r2SCAN run on V6IrSi [Pm-3], (100) surface finished: surface energy = 2.68 J/m²
r2SCAN run on trigonal Mn₂Pd₇Sn₃(011̄4) slab [No. 164] finished: surface energy = 1.17 J/m²
r2SCAN run on orthorhombic AsMgPSn(0 0 1) slab [No. 24] finished: surface energy = 0.76 J/m²
r²SCAN+D4 run on TbBiSe3 [R3m], (0001) surface finished: surface energy = 0.16 J/m²
r²SCAN+rVV10 run on rhombohedral ClIPt(213̄1) slab [No. 166] finished: surface energy = 0.16 J/m²
r2SCAN run on cubic MgPdTe(1 1 0) slab [No. 216] finished: surface energy = 0.66 J/m²
r2SCAN run on tetragonal ordered Hf₀.₅Zr₀.₅O₂(1 0 1) slab [No. 115] finished: surface energy = 1.29 J/m²
r²SCAN+rVV10 run on PbIn2S4 [Pnma], (100) surface finished: surface energy = 0.57 J/m²
r2SCAN run on cubic AgBiPd₂(1 1 0) slab [No. 225] finished: surface energy = 0.82 J/m²
r2SCAN run on β-Ga2O3 [C2/m], (100) surface finished: surface energy = 0.68 J/m²
r²SCAN+D4 run on trigonal Cl₆Li₂Te(101̄2) slab [No. 162] finished: surface energy = 0.14 J/m²
r2SCAN run on rhombohedral AlFe₈(21̄1̄3) slab [No. 148] finished: surface energy = 2.43 J/m²
r²SCAN+rVV10 run on monoclinic Lu₂MgTe₄(1 1 1) slab [No. 10] finished: surface energy = 0.48 J/m²
r2SCAN run on triclinic O₄₈Pb₁₆WZr₁₅(1 0 1) slab [No. 1] finished: surface energy = 1.16 J/m²
r2SCAN run on tetragonal Ga₂GeSe(1 0 1) slab [No. 122] (remark: may be polar) finished: surface energy = 0.77 J/m²
r2SCAN run on monoclinic C₅TaTi₅(1 3 1) slab [No. 8] finished: surface energy = 2.05 J/m²
r²SCAN+U run on Mo2(PO4)3 [P1], (011) surface finished: surface energy = 0.89 J/m²
r²SCAN+U run on CrSnSbO6 [P42nm], (110) surface finished: surface energy = 1.43 J/m²
r²SCAN+rVV10 run on CsOs2O6 [Fd-3m], (211) surface finished: surface energy = 1.05 J/m²
r²SCAN+rVV10 run on Hg4SiSe6 [Cc], (201) surface finished: surface energy = 0.41 J/m²
r2SCAN run on trigonal As₆BiK₃Se₁₂(011̄1) slab [No. 147] finished: surface energy = 0.21 J/m²
r²SCAN+rVV10 run on orthorhombic Al₂Mg₂O₅(0 1 0) slab [No. 46] (remark: perhaps lowered by a distortion) finished: surface energy = 1.67 J/m²
r²SCAN+rVV10 run on tetragonal PbSe₂(0 0 1) slab [No. 140] finished: surface energy = 0.45 J/m²
r2SCAN run on tetragonal Mg₂SnZr(1 1 0) slab [No. 123] finished: surface energy = 1.23 J/m²